Computed values

We ran GGA-PBEsol on MoCu8 [I4/mmm] and found that its density of states N(E) averaged over approximately EF ± 0.2 eV is 0.502 states/eV per atom.
We ran r²SCAN on IrPb2 [Fm-3m] (on the lattice of IrSn2) and found that its density of states N(E) averaged over approximately EF ± 0.2 eV is 0.348 states/eV per atom and its mean carrier speed at the Fermi energy is 8.834 10⁵ m/s.
When Ti3Sn [Pm-3m] (-2.4% biaxial strain in the (110) plane) is calculated with WC, the density of states N(E) averaged over approximately EF ± 0.2 eV is 1.472 states/eV per atom.
When Rh4Fe [R-3m] is calculated with HSE, the density of states N(E) averaged over approximately EF ± 0.2 eV is 0.634 states/eV per atom, the spin polarisation of the electronic states near the Fermi level is -6.13 % and the highest spin moment of any atom is 3.530 μB.